A (010)-oriented surface of Sr$_{3}$Cu$_{2}$O$_{5}$ (Immm) (5.9 Å film) was studied in vdW-DF-cx (remark: doubtful: it includes the strain energy of another functional's geometry), where its E$_{surf}$ equals 1.3 J/m2.
A neutral phosphorus vacancy defect (Vac$_{P}$) in ThP$_{2}$S$_{6}$ (P4$_{2}$/m) (36-atom cell) was studied in DFT (PBEsol), where its total spin moment per cell equals 1 Bohr magnetons and its highest spin magnetic moment among all atomic sites equals 0.225 Bohr magnetons.